First-principles data

When the band of the symmetric Si-C stretch of CH3 bonded to Si (one mode per cell) at the reacting site after the step O-H* + SiMe3(NEt2) → O-SiMe2(NEt2)* + CH4 on hydroxylated α-cristobalite SiO2(101) (single silanols, 4.9 OH/nm²) (1.6 nm² cell) is calculated with r²SCAN+rVV10 (remark: the product may have lower forms; less sure, as it couples to atoms that were held), the share of the named motion in the band is 37 %.